Computed values

CrVO4-type VPO4 / DFT-r2SCAN / enthalpy of formation -2.55 eV atom⁻¹
Ge1 Mg4 Ni1 (Cmce, no. 64) / DFT-r2SCAN / enthalpy of formation -0.19 eV atom⁻¹
Be3 Se4 Zn1 (P6_3mc, no. 186) / r²SCAN+rVV10 / enthalpy of formation -0.89 eV atom⁻¹
B2 F7 N1 O1 (P2_1, no. 4) / r²SCAN+rVV10 / enthalpy of formation -2.40 eV atom⁻¹
Al2 Mg1 P4 Si1 (Pmc2_1, no. 26) / r²SCAN+rVV10 / enthalpy of formation -0.62 eV atom⁻¹
Dy3MgThS7 (Cm) / DFT-PBEsol / enthalpy of formation -1.99 eV atom⁻¹
Ag1 Al2 Li1 Te4 (I-4, no. 82) / HSE06+D3 / enthalpy of formation -0.59 eV atom⁻¹
Sb1 Se3 Si1 (R-3, no. 148) / HSE06+D3 / enthalpy of formation -0.36 eV atom⁻¹